Simulation summary

Within SevenNet-0 (machine-learned potential), TaNbN2 [Imm2] is found to have a shear modulus (Hill average) of 152.5 GPa, a Young's modulus (Hill average) of 396.2 GPa and a Poisson's ratio (Hill average) of 0.299. ordered Al0.25In0.75P [P-43m] was studied in PBEsol, where its volume equals 24.0 Å³ per atom. Mg3H2Cl4 [I4/mmm] was studied in PBEsol, where its mean electron mass equals 0.65 electron masses. the Ir-Au-In compound IrAuIn4 [R-3m] was studied in PET-MAD-S 1.6 (machine-learned potential), where its lowest optical phonon at the zone centre (negative if imaginary) equals 43.34 cm⁻¹.